compound  theory  remark  E_elec(products) − E_elec(reactants) [eV]  free energy of reaction, ΔG_r, at 200 °C and a partial pressure of 1 bar for each gas [eV]  free energy of reaction, ΔG_r, at 300 °C and a partial pressure of 1 bar for each gas [eV]  free energy of reaction, ΔG_r, at 400 °C and a partial pressure of 1 bar for each gas [eV]
the reaction 5 Ti(N(CH3)2)2Cl2(g) + 13 SiH3CH3(g) → Ti5Si3(s) + 10 CH3NCH2(g) + 10 SiH3Cl(g) + 3 H2(g) + 13 CH4(g)  r²SCAN+rVV10//rev-vdW-DF2  this method missed its lab check, putting depositions too far uphill  14.89  3.05  0.83  -1.38